Computed values

A manganese atom occupying a cobalt lattice site in ZrCo2Zn in Fm-3m (site fraction 1/16) was studied in DFT (r2SCAN) (remark: doubtful), where its substitutional energy equals -0.54 eV.
Within PET-MAD-S 1.6 (machine-learned potential), the (11-20) surface of BaSr2Mg2In2 in R-3m (13.0 Å film) is found to have a surface energy of 0.63 J m⁻².